Computed values

| crystal | symmetry | system | functional | remark | result |
|---|---|---|---|---|---|
| Sb segregated at the Σ5 (310)[001] symmetric tilt grain boundary in bcc Mo | - | 0.78 nm² per solute atom | DFT (r2SCAN) | only its sign was checked against measurements | Rice-Wang change in the work of separation per solute atom (negative if embrittling) (solute left where the cleavage finds it) -2.57 eV; change in the work of separation per area (solute left where the cleavage finds it) -0.52 J/m² |
| the reaction CH3OH* + F* → CH3O* + HF* on Rh(111) precovered with 9.9 F per nm² | - | 1.01 nm² cell | harmonic transition-state theory on optB88-vdW//rev-vdW-DF2 | the same calculation in rev-vdW-DF2 missed its lab check on clean surfaces' barriers | log10 of the forward rate constant in s⁻¹ (200 °C, per site at unit coverages) 5.9; log10 of the forward rate constant in s⁻¹ (300 °C, per site at unit coverages) 7.2; log10 of the forward rate constant in s⁻¹ (400 °C, per site at unit coverages) 8.2 |
| (0001) face of beta-Si₃N₄ carrying 6.0 NH₂ sites and 6.0 NH sites per nm² | - | band of the antisymmetric Hf-N stretch of NH2 bonded to Hf (2 modes per cell) at the reacting site after the step N-HfCl(NH2)2* + NH3 → N-Hf(NH2)3* + HCl (earlier: HfCl4 binds at N-H and loses Cl as HCl, then NH3 replaces the grafted group's Cl with NH2, releasing HCl (twice)), cell area 1.5 nm² | rev-vdW-DF2 | such values missed their lab check in r2SCAN+rVV10; the product may have lower forms; less sure, as it couples to atoms that were held | harmonic wavenumber (intensity-weighted mean) 509 cm-1 |
| monoclinic HfO₂ | P2₁/c, #14 | complex formed by calcium on the hafnium site and tin on the hafnium site, charge -2, atom: O with 1 Sn at 1.97 Å, 1 Hf at 2.04 Å and 1 Ca at 2.23 Å, 2.0 Å from the defect | HSE06 ΔSCF on r²SCAN geometries | such values missed their lab check | core-level O 1s binding-energy shift (relative to the same site in the perfect crystal) -0.88 eV; core-level O 1s binding-energy shift (relative to the mean over O's sites in the perfect crystal) -1.14 eV |
| 4H-SiC | P63mc | C on Si's site next to C on Si's site, 4H polytype, charge +1, spin 1/2, on the quasi-cubic site of Si and the quasi-cubic site of Si, about C1 symmetry, nucleus: C with 4 C at 1.56 to 1.67 Å, part of the defect, 1.56 Å from the atom with the most spin | DD-PBE0 on HSE06 geometries | - | isotropic ¹³C hyperfine coupling a -21.9 MHz; axial ¹³C hyperfine coupling b (A∥ = a + 2b) 0.69 MHz; net spin on the atom (in its Voronoi cell) -0.006 electrons |
| amorphous Al₂O₃ on an amorphous InGa₃Zn₂O₈ substrate | - | O atom (bonded to 1 H at 0.99 Å, 1 Al at 1.79 Å and 1 Ga at 2.04 Å; bonded to the added H; 0.8 Å into the amorphous InGa3Zn2O8 from the interface) at interstitial H (charge +1; 1.6 Å into the amorphous InGa3Zn2O8 from the interface) in a stack | PBEsol ΔSCF on HSE06 geometries | atoms' shifts narrowly missed their lab check; one small model of the interface | core-level O 1s binding-energy shift (relative to the mean line inside the amorphous InGa3Zn2O8 without the defect) 1.27 eV; initial-state part of the O 1s shift (relative to the mean line inside the amorphous InGa3Zn2O8 without the defect) 0.33 eV; final-state (screening) part of the O 1s shift (relative to the mean line inside the amorphous InGa3Zn2O8 without the defect) 0.94 eV |
| reaction Si2Cl6* → 2 SiCl3* on Ni/Si-terminated NiSi(111) precovered with 1.9 acac per nm² | - | 1.54 nm² cell, acac: acetylacetonate | harmonic transition-state theory on r²SCAN+rVV10//rev-vdW-DF2 | the same calculation in rev-vdW-DF2 missed its lab check on clean surfaces' barriers; DFT didn't follow the whole path; may be too fast, as any rise to the separated fragments isn't counted; further bonds break past the saddle | log10 of the forward rate constant in s⁻¹ (200 °C) -1.9; log10 of the forward rate constant in s⁻¹ (300 °C) 0.5; log10 of the forward rate constant in s⁻¹ (400 °C) 2.2; log10 of the reaction probability per collision from the gas (300 °C, if the layer doesn't block it) -11.0 |
| F-terminated Ge(100)-(2×1) (one F per dimer atom) | - | etch step (*Ge)GeF3 + HCl(g) → *GeH + GeClF3(g) (HCl breaking the last Ge-Ge back bond; once the site has reacted with 2 F2), 1.28 nm² surface cell | transition-state theory on HSE06-D3(BJ)//r²SCAN+rVV10 | r2SCAN+rVV10 missed its lab check on barriers; other bonds change too | log10 of the rate of crossing the barrier in s⁻¹ (from the gas at 1 Torr, per free site, 25 °C) -20.8; log10 of the rate of crossing the barrier in s⁻¹ (from the gas at 1 Torr, per free site, 250 °C) -10.9; log10 of the rate of crossing the barrier in s⁻¹ (from the gas at 1 Torr, per free site, 600 °C) -5.4; log10 of the rate constant of crossing the barrier in s⁻¹ (from the adsorbed state, 25 °C) -16.0; log10 of the rate constant of crossing the barrier in s⁻¹ (from the adsorbed state, 250 °C) -3.9; log10 of the rate constant of crossing the barrier in s⁻¹ (from the adsorbed state, 600 °C) 2.6 |